According to rev-vdW-DF2, an indium-for-magnesium substitution (In(Mg)) (site 3 of 3) in Mg5Pd4Sn intermetallic (P4/mmm, no. 123) (1 out of 20) has a density of states N(E) averaged over approximately EF ± 0.4 eV of 0.331 states/eV per atom.
According to BEEF-vdW, a neutral platinum vacancy (V(Pt)) in Ti2Pt3Pd3 intermetallic (P63/mmc, no. 194) (48-atom supercell, referenced to the pure elements) (remark: doubtful: it includes the strain energy of another functional's geometry) has an E_form of 2.12 eV.